Crystal, Symmetry, System, Theory, Remark, Result
willemite-II Si3N4, I-43d, "Ga substituting for Si, 8.33% Ga", DFT (PBE), -, computed gap between filled and empty levels 0.000 eV
hexagonal TiTaSi2 (11-20), P-6m2, 4.4 Å film, DFT (PBE), -, density of states within about 0.2 eV of the Fermi level 0.877 states/eV per atom
Ge2SbGaTe5, P3m1, "neutral Sb vacancy, 36-atom cell", rev-vdW-DF2, doubtful, density of states within about 0.4 eV of the Fermi level 0.421 states/eV per atom
LiH2OBr, Cmcm, "Te substituting for Br, 25% Te", DFT (PBEsol), -, computed widest gap near the Fermi level 2.924 eV; computed gap between filled and empty levels 0.000 eV
sinoite (disilicon dinitride oxide), -, "Si_{i}⁰, 30-atom cell", DFT-LDA, -, computed widest gap near the Fermi level 2.215 eV; computed gap between filled and empty levels 2.215 eV
monoclinic ordered K0.8Na0.2Cl (100), C2/m, 6.4 Å film, DFT (PBE), -, mean distance to the nearest neighbour 2.865 Å; distance between the film's outermost nuclei 4.558 Å; shortest distance between two atoms 2.765 Å
monoclinic HfGe3O8, P2/m, -, DFT (PBEsol), -, density 7.146 g/cm³; mean distance to the nearest neighbour 1.915 Å; lattice constant a 4.521 Å; lattice constant b 2.971 Å; lattice constant c 9.072 Å; β of the conventional cell 90.31 °
orthorhombic HfZrNbN3 (010), Imm2, 6.8 Å film, DFT (PBE), -, work function 2.40 eV
HfTiSi2, P21/m, "(010) surface, 3.7 Å film", DFT (PBEsol), -, mean distance to the nearest neighbour 2.523 Å; distance between the film's outermost nuclei 2.124 Å; shortest distance between two atoms 2.399 Å
Fe3NiO4, Pm-3m, -, DFT (PBE), -, formation energy -0.79 eV per atom
monoclinic PdTiMoS6, Cm, "As_{S} (site 4 of 6), 1 in 18", r2SCAN+D3(BJ)+SOC, doubtful: it includes the strain energy of another functional's geometry, substitution energy 1.23 eV
monoclinic Ag2CuSn (010), P21/m, 6.9 Å film, DFT (PBEsol), -, mean distance to the nearest neighbour 2.731 Å; distance between the film's outermost nuclei 4.926 Å; shortest distance between two atoms 2.643 Å
trigonal ThRhAl, P31m, "Co_{Rh} (next to 6 Al and 3 Th), 1 in 9", r2SCAN+SOC, -, density of states within about 0.4 eV of the Fermi level 0.605 states/eV per atom
tetragonal MgVPBr, P4/mmm, "neutral vanadium antisite on the magnesium site, 32-atom cell, from the pure elements", PET-OMat-S (machine-learned potential), -, formation energy 1.22 eV
ordered GaTe0.5Se0.5, -, two-dimensional crystal, PBE0@PBE, doubtful, electron affinity 3.07 eV
rhombohedral VTaC2, R-3m, "W_{Ta}, 1 in 7", DFT-LDA, -, lattice constant a 3.025 Å; lattice constant c 14.61 Å; mean distance from the doped site to its 6 nearest neighbours 2.155 Å; change in volume per atom -0.546 %